First-principles data

SnBeCu2S4 (I-42m), beryllium-site vacancy / r2SCAN with HSE06 band edges (remark: further charges may be stable) / unpaired electrons (charge -1): 1 / unpaired electrons (charge -2): 0.00
SiSe2 (I-42d), bromine substitutional on selenium / r2SCAN+rVV10 with HSE06 band edges / unpaired electrons (charge +1): 0.00 / unpaired electrons (charge 0): 1 / unpaired electrons (charge -1): 0.00
Ga2Sr3P4 (C2/c), gallium self-interstitial / r2SCAN with HSE06 band edges (remark: further charges may be stable) / unpaired electrons (charge +3): 0.00 / unpaired electrons (charge +1): 0.00 / unpaired electrons (charge 0): 1
Bi2Cs3Br9 (P-3m1), lead substitutional on bismuth / r2SCAN+rVV10 with HSE06 band edges / unpaired electrons (charge +1): 0.00 / unpaired electrons (charge 0): 1 / unpaired electrons (charge -1): 0.00
SrP2 (P2_1/c), nitrogen substitutional on phosphorus, Wyckoff 4e, x = 0.29, y = 0.63, z = 0.93 / r2SCAN with HSE06 band edges / unpaired electrons (charge +1): 1 / unpaired electrons (charge 0): 0.00 / unpaired electrons (charge -2): 0.00
Cu3PSe3S (Cm), arsenic substitutional on selenium, 2a (0.16, 0, 0.76) / r2SCAN with HSE06 band edges / unpaired electrons (charge 0): 1 / unpaired electrons (charge -1): 0.00
Ti2BaO5 (Pnma), titanium-site vacancy, on the 4c site with fractional coordinates (0.15, 0.25, 0.59) / r2SCAN with HSE06 band edges (remark: further charges may be stable) / unpaired electrons (charge -3): 1 / unpaired electrons (charge -4): 0.00
NaW2O9As (P2_12_12_1), hydrogen interstitial defect / r2SCAN with HSE06 band edges (remark: further charges may be stable) / unpaired electrons (charge +1): 0.00 / unpaired electrons (charge 0): 1
CrVO4-type InPO4 (Cmcm), Zn on In's site / r2SCAN with HSE06 band edges (remark: further charges may be stable) / unpaired electrons (charge 0): 1 / unpaired electrons (charge -1): 0.00
Mg2SrS3 (P-3m1), lanthanum substitutional on strontium / r2SCAN with HSE06 band edges (remark: further charges may be stable) / unpaired electrons (charge +1): 0.00 / unpaired electrons (charge 0): 1
Ba3BO3As (P6_3/mmc), oxygen-site vacancy / r2SCAN with HSE06 band edges (remark: further charges may be stable) / unpaired electrons (charge +2): 0.00 / unpaired electrons (charge +1): 1 / unpaired electrons (charge 0): 0.00
Ga2MgSe2S2 (R-3m), selenium-site vacancy / r2SCAN+rVV10 with HSE06 band edges (remark: further charges may be stable) / unpaired electrons (charge +2): 0.00 / unpaired electrons (charge 0): 0.00 / unpaired electrons (charge -1): 1 / unpaired electrons (charge -2): 0.00
AgKO (I4/mmm), carbon substitutional on oxygen / r2SCAN with HSE06 band edges / unpaired electrons (charge +2): 0.00 / unpaired electrons (charge +1): 1 / unpaired electrons (charge 0): 2 / unpaired electrons (charge -1): 1
NdSO5H (P2_1/c), oxygen-site vacancy, Wyckoff 4e, x = 0.3, y = 0.67, z = 0.44 / r2SCAN with HSE06 band edges / unpaired electrons (charge +2): 0.00 / unpaired electrons (charge 0): 0.00 / unpaired electrons (charge -1): 1
alpha-LaB3O6, beryllium substitutional on boron, Wyckoff 4e, x = 0, y = 0.78, z = 0.25 / r2SCAN with HSE06 band edges (remark: further charges may be stable) / unpaired electrons (charge 0): 1 / unpaired electrons (charge -1): 0.00
W2Ba3O9 (R-3c), tungsten-site vacancy / r2SCAN with HSE06 band edges (remark: further charges may be stable) / unpaired electrons (charge +4): 2 / unpaired electrons (charge +3): 1 / unpaired electrons (charge +2): 0.00 / unpaired electrons (charge +1): 1 / unpaired electrons (charge 0): 0.00 / unpaired electrons (charge -1): 1